Ir(CH2CHCH2)(CO)3 + NH3 → IrH(CH2CHCH2)(NH2)(CO)3 (gas phase, oxidative addition) by ωB97X-D3(BJ) => entropy change of the reaction at 298 K and 1 bar -132.4 J/(mol K), change in zero-point energy on reaction 2.3 kJ mol⁻¹
the gas-phase reaction MoOF4 + Si(OCH3)(OSiH3)3 → Mo(OSi(OSiH3)3)(CH3O)F4, second reactant: a molecular model of a methoxy group; surface modeled: silica by ωB97X-D3(BJ) (ωB97X-V for some structures) => entropy change of the reaction at 298 K and 1 bar -186.4 J/(mol K), change in zero-point energy on reaction 3.3 kJ mol⁻¹
the gas-phase abstraction MoH2(EtCp)2 + OH → MoH2(cyclo[C(CHCH3)CHCHCHCH])(EtCp) + H2O by ωB97X-D3(BJ) => entropy change of the reaction at 298 K and 1 bar 15.9 J/(mol K), change in zero-point energy on reaction -4.3 kJ mol⁻¹
gas-phase oxidative addition Ir(hfac)(CO) + SiH2Cl2 -> Ir(SiH2Cl)(hfac)Cl(CO) (hfac = hexafluoroacetylacetonate), hfac: hexafluoroacetylacetonate by ωB97X-D3(BJ) => entropy change of the reaction at 298 K and 1 bar -176.3 J/(mol K), change in zero-point energy on reaction 3.5 kJ mol⁻¹